Calculated properties

At the r2SCAN+rVV10 level, the reaction AlMe2* → AlMe* + Me* (further dissociation; following AlMe3 → AlMe2* + Me*; the grafted Al is bonded to two Si of the surface) on bare Si(100)-p(2×2) with asymmetric dimers (lateral cell size 1.18 nm²) shows an equilibrium length of the product's newly created C-Si bond of 1.89 Å.